Simulation summary

PBEsol run on O solutes at the symmetric Σ11 (113)[1-10] tilt boundary in fcc Rh, boundary loaded with 1.19 solute atoms per nm² (remark: the same calculation in r2SCAN missed its lab check) finished: solute segregation energy from its most stable site in bulk Rh to the most favourable segregation site (negative for exothermic segregation) = -0.71 eV